Q: What does HSE06-D3(BJ)//r2SCAN+rVV10 give for the reaction HfCl4 → HfCl3* + Cl* at a full inhibitor layer of 1,2,4-triazole (bound by triazole + OH* → C2H2N3* + H2O; 4.2 per nm²), less one molecule per cell, on OH-terminated amorphous HfO2 (6.7 OH nm⁻²) (A = 1.19 nm² per cell) (remark: not checked against measurements; an unconfirmed saddle; one patch of a glass that a learned potential made)?
A: The TS energy relative to separated reactants is -0.54 eV, the energy barrier with respect to the adsorbed state is 1.00 eV and the shift of the transition-state energy by the inhibitor, inhibited less uninhibited surface, each at its best site is 1.83 eV.

Q: What does r2SCAN+rVV10 give for the reaction [C6H5N]H* + HfCp(NMe2)3 → [C6H5N]Hf(C5H5)(NMe2)2* + HNMe2 (HfCp(NMe2)3 = (cyclopentadienyl)tris(dimethylamido)hafnium) at a full inhibitor layer of aniline (bound by aniline → C6H6N* + ½ H2; 2.7 per nm²) on clean W(110) (A = 1.48 nm² per cell)?
A: The net Bader charge of the reacting H atom at the TS is 0.48 e and the net Bader charge of the reacting Hf atom at the TS is 2.41 e.

Q: What does RPBE//r2SCAN+rVV10 give for the reaction Hf(MeCp)2Me2 → C14H19Hf* + H* (by C-H scission, with the H going to the surface's N; Hf(MeCp)2Me2 = dimethylbis(methylcyclopentadienyl)hafnium) on pristine TiN(100) (A = 1.78 nm² per cell) (remark: r2SCAN+rVV10 missed its lab check on barriers)?
A: The energy barrier with respect to the adsorbed state is 1.55 eV and the TS energy relative to separated reactants is 2.14 eV.

Q: What does transition-state theory on optB88-vdW//r2SCAN+rVV10 give for the reaction Ru(tmm)(CO)3 → Ru(tmm)(CO)2* + CO (Ru(tmm)(CO)3 = tricarbonyl(trimethylenemethane)ruthenium) at a full inhibitor layer of 1,3-diisopropylimidazol-2-ylidene (bound by IiPr + H* → C9H17N2*; 0.7 per nm²) on OH-terminated amorphous SiO2 (4.1 OH nm⁻²) (A = 1.45 nm², P = 10 Pa) (remark: not checked against measurements; an unconfirmed saddle; one patch of a glass that a learned potential made; the slab has a lower form; with estimated vibrations)?
A: The log10 of the forward rate constant from the adsorbed state (s⁻¹) at 250 °C is -4.2.

Q: What does rev-vdW-DF2//r2SCAN+rVV10 give for a full inhibitor layer of benzenethiol (bound by PhSH → C6H5S* + ½ H2) on bare Ru(0001) (1.57 nm² cell, 1.9 molecules per nm²) (remark: r2SCAN+rVV10 missed its lab check on layers' densities and losses)?
A: The mean reaction energy per molecule is -3.95 eV.